{"compound": "Sn5 cluster on H-terminated Si(111) (one H per top Si atom)", "system": "lowest-energy isomer identified, without surface reaction", "method": "r2SCAN+rVV10", "remark": "this method missed its lab check; includes a change of depth between the clusters; rests on an intact structure that is metastable against reacting with the surface", "energy to split into adsorbed clusters of 3 and 2 atoms [eV]": 3.50}